Simulation summary

r2SCAN+rVV10 predicts that the etch step CH3Cl(g) → CH3 (on 1 O) + Cl (on 1 Mg) (CH3Cl breaking its C-Cl bond) on (100) face of MgO with no preadsorbed species (1.41 nm² cell) (remark: charges from the smooth valence density) has a Bader charge on the reacting Mg in the TS of 1.68 e, a Bader charge on the reacting O in the TS of -1.66 e, a Bader charge on the reacting C in the TS of 0.00 e and a Bader charge on the reacting Cl in the TS of -0.71 e.

r2SCAN+rVV10 gives the ligand transfer F* + SiCl2(CH3)2 → Cl* + SiFCl(CH3)2, which hands Cl to a top Mg atom (originally bonded to 5 F) on MgF₂(110) surface (1.58 nm² cell) a Bader charge on the reacting Mg atom in the transition state of 1.79 e, a Bader charge on the reacting F atom in the transition state of -0.89 e, a Bader charge on the reacting Si atom in the transition state of 2.91 e and a Bader charge on the reacting Cl atom in the transition state of -0.79 e.